When a Σ13(320) grain boundary in Mo, second form, with C in hole 1 and C in hole 2 and H in hole 3 is calculated with PET-MAD (a learned potential), the average segregation energy per defect is -1.56 eV, the γGB is -0.137 J/m2 and the grain boundary expansion is 0.352 angstrom.
When a Σ3(112) grain boundary in Cu with O in hole 1 and O in hole 2 and O for its tight atom is calculated with PET-MAD (a learned potential), the average segregation energy per defect is -0.969 eV, the γGB is -2.32 J/m2 and the grain boundary expansion is 1.77 angstrom.
When a (10-11) grain boundary in Ru with O in hole 1 and O in hole 2, in a 2-fold cell is calculated with PET-MAD (a learned potential), the average segregation energy per defect is -0.695 eV, the γGB is -0.446 J/m2 and the grain boundary expansion is 0.596 angstrom.
We ran PET-MAD (a learned potential) on the Mo Σ5(310) GB with interstitial S (site 1) and O substituting for Mo at the small-volume site and found that its average segregation energy per defect is -2.18 eV, its γGB is -2.79 J/m2 and its grain boundary expansion is 1.62 angstrom.
We ran PET-MAD (a learned potential) on a Ru (10-14) grain boundary with C at interstitial site 1 and substitutional O at the tight site and found that its average segregation energy per defect is -1.19 eV, its γGB is 0.175 J/m2 and its grain boundary expansion is 0.545 angstrom.
When a Σ5(310) grain boundary in Mo with O in hole 1 and C in hole 2 and S for its tight atom is calculated with PET-MAD (a learned potential), the average segregation energy per defect is -1.36 eV and the grain boundary expansion is 1.50 angstrom.
We ran PET-MAD (a learned potential) on a 2-fold supercell of the (10-11) grain boundary in ruthenium with sulfur atoms in interstices 1 and 2 and found that its average segregation energy per defect is -0.165 eV, its γGB is 0.198 J/m2 and its grain boundary expansion is 1.15 angstrom.
When a Σ3 twist (110) grain boundary in Mo with O in hole 1 is calculated with PET-MAD (a learned potential), the average segregation energy per defect is -1.91 eV, the γGB is -0.798 J/m2 and the grain boundary expansion is 0.291 angstrom.